First-principles data

SiO2 in Cmc21, point defect F_O (site 2 of 5), substituted fraction x = 1/16; DFT (PBEsol) (remark: doubtful: the cell isn't fully relaxed); net spin magnetisation per cell: 1 μ_B; largest atomic spin magnetic moment: 0.079 μ_B
SrBiO2Cl in P21/m, neutral Cl interstitial, 30-atom cell; OFR2; net spin magnetisation per cell: 1 μ_B; largest atomic spin magnetic moment: 0.153 μ_B
Ag2B2MnO6 in R-3, Al substituting for B, 1 in 8; DFT (r2SCAN); net spin magnetisation per cell: 12 μ_B; largest atomic spin magnetic moment: 2.936 μ_B
Rb3MnH5 in I4/mcm, Cr substituting for Mn, 1 in 4; DFT (r2SCAN) (remark: not the ground state); net spin magnetisation per cell: 19 μ_B; largest atomic spin magnetic moment: 3.679 μ_B
chalcopyrite CuInS2, point defect Ni_In, substituted fraction x = 1/10; r2SCAN+rVV10; net spin magnetisation per cell: 2.952 μ_B; largest atomic spin magnetic moment: 1.332 μ_B
fergusonite LuNbO4 in C2/c, P substituting for O (3-fold site), 1 in 16; SCAN+rVV10; net spin magnetisation per cell: 1 μ_B; largest atomic spin magnetic moment: 0.308 μ_B
orthorhombic BeSiN2 in Pna21, Co substituting for Si, 1 in 8; DFT (LDA); net spin magnetisation per cell: 0.997 μ_B; largest atomic spin magnetic moment: 0.691 μ_B
CuB2SnO6 in P-1, neutral Cu-on-B antisite, 30-atom cell; r2SCAN+rVV10; net spin magnetisation per cell: 3 μ_B; largest atomic spin magnetic moment: 0.747 μ_B